Calculated properties

| Formula | Space group | Theory | Remark | Result |
|---|---|---|---|---|
| magnesium cadmium zinc selenide (MgCd$_{2}$ZnSe$_{4}$) | Pm | r2SCAN meta-GGA | - | hole conductivity effective mass (directional harmonic mean) 0.382 m₀ |
| RbTaSBr$_{4}$ | C2 | r²SCAN+D3(BJ)+SOC | - | hole conductivity effective mass (directional harmonic mean) 1.789 m₀ |
| As2OSeS | No. 1 | r²SCAN+D4 | doubtful | hole conductivity effective mass (directional harmonic mean) 0.440 m₀ |
| ScZnPO | R-3m | SCAN+rVV10 | - | hole conductivity effective mass (directional harmonic mean) 0.331 m₀ |
| Au2ZnGeS4 | No. 82 | HSE06 hybrid DFT | - | hole conductivity effective mass (directional harmonic mean) 0.400 m₀ |
| cubic antiperovskite Sr3SiO | Pm-3m | HSE06 hybrid DFT | doubtful: the gap is so narrow that the bands may be inverted | hole conductivity effective mass (directional harmonic mean) 0.072 m₀ |
| Si2TeS3 | Cm | optPBE-vdW | doubtful | hole conductivity effective mass (directional harmonic mean) 2.016 m₀ |
| TiSi$_{3}$C$_{4}$ | P$\bar{4}$m2 | DFT-LDA | - | hole conductivity effective mass (directional harmonic mean) 0.662 m₀ |
| InSeS | P2$_{1}$/c | r2SCAN meta-GGA | - | hole conductivity effective mass (directional harmonic mean) 0.972 m₀ |
| cesium gold silver arsenide (Cs$_{4}$AuAgAs$_{2}$) | C2/m | r2SCAN meta-GGA | - | hole conductivity effective mass (directional harmonic mean) 1.147 m₀ |
| Al$_{4}$P$_{2}$AsSb | Amm2 | DFT-LDA | - | hole conductivity effective mass (directional harmonic mean) 0.256 m₀ |
| Rb2TlPO4 | I-42m | r2SCAN meta-GGA | doubtful | hole conductivity effective mass (directional harmonic mean) 3.204 m₀ |
| K2AuF | R-3m | r²SCAN-L | - | hole conductivity effective mass (directional harmonic mean) 1.739 m₀ |
| cadmium metatantalate (CdTa$_{2}$O$_{6}$) | C2/m | GGA-PBEsol | - | hole conductivity effective mass (directional harmonic mean) 1.136 m₀; shear modulus (VRH average) 48.98 GPa; Young's modulus (Voigt–Reuss–Hill average) 128.8 GPa; polycrystalline Poisson's ratio ν (Hill average) 0.314; polycrystalline longitudinal elastic wave velocity v$_{l}$ 4.775 km/s |
| Mg$_{2}$BiSbO$_{6}$ | R$\bar{3}$ | SCAN+rVV10 | - | hole conductivity effective mass (directional harmonic mean) 2.239 m₀ |
| Cd$_{2}$Si$_{2}$P$_{3}$As | C2 | r2SCAN meta-GGA | - | hole conductivity effective mass (directional harmonic mean) 0.259 m₀ |